| Formula | Space group | Method | Remark | Mean electron effective mass [m_e] |
|---|---|---|---|---|
| SnC5Si2 | I-4, #82 | r2SCAN | - | 0.55 |
| CsRbAu2H6 | I-4m2, #119 | BLYP | doubtful | 0.60 |
| Ca2SnSe2S | Imm2 | LDA | doubtful | 0.16 |
| Sn3Si5 | P-43m | vdW-DF-cx | - | 0.17 |
| Hf2TiSeS5 | Cm | r2SCAN+D3(BJ) | doubtful | 0.82 |
| magnesium hexafluorotitanate | Fm-3m, #225 | PBEsol | doubtful | 5.75 |
| ScSb3S6 | R-3, #148 | PBEsol | - | 0.66 |
| Sr3La2O6 | I4/mmm | r2SCAN+D3(BJ)-ATM | - | 0.42 |
| SrPb2O2I2 | C2/m, #12 | vdW-DF-cx | - | 0.44 |
| YRhH6 | R-3m, #166 | GAM | - | 0.50 |
| Li2TlAsI6 | R-3, #148 | PBEsol | - | 0.47 |
| Ga4AlP5 | Imm2, #44 | r2SCAN+D4 | doubtful | 0.34 |
| Cu3VSe3Te | R3m, #160 | LDA+U | doubtful | 1.95 |
| Pb5CdSe3Te3 | P3m1, #156 | LDA | - | 0.15 |
| B3N2P | I-4m2, #119 | PBEsol | - | 0.41 |
| SnZr2Se3S3 | P1 | HSE06+D3(BJ) | - | 0.39 |
| AgGaP2Se4S2 | C2 | HSE06+D3(BJ) | - | 0.25 |
| RbLiCdS2 | P3m1, #156 | PBEsol | - | 0.21 |
| GaBi3SeTe5 | Pm, #6 | r2SCAN+rVV10 | doubtful: the gap is so narrow that the bands may be inverted | 0.25 |
| Sr3AsClBr2 | P4/mmm, #123 | r2SCAN | - | 0.41 |
| AgCaCoH6 | F-43m, #216 | r2SCAN | - | 0.76 |
| Sc2SSe2 | Immm, #71 | r2SCAN | - | 0.46 |
| Li3YAs2 | P-3m1, #164 | r2SCAN | - | 0.33 |
| Ba3TaN3 | Cmcm | r2SCAN | - | 0.43 |
| ZnGa2STe2Se | P1, #1 | MS-B86bl | - | 0.24 |
| FrRbK2OI2 | I4mm, #107 | PBEsol | - | 0.31 |
| NaCd2InSe4 | I-42m | r2SCAN | - | 0.15 |
| Mg2Zn3Se3TeS | Cm, #8 | PBEsol | - | 0.14 |
| YTaN2O | Ima2, #46 | SG4 | - | 0.41 |
| RbLiHgTe2 | Cmme, #67 | HLE17 | - | 0.45 |
| BaPb2Br5Cl | Cm, #8 | r2SCAN | - | 0.78 |
| Te4Sb3AsI4 | Cm, #8 | LDA | doubtful | 0.20 |